Q: What does optB88-vdW give for 2H-CuGaO2 in P63/mmc (remark: doubtful)?
A: The mh* (harmonic average over directions) is 3.572 m_e.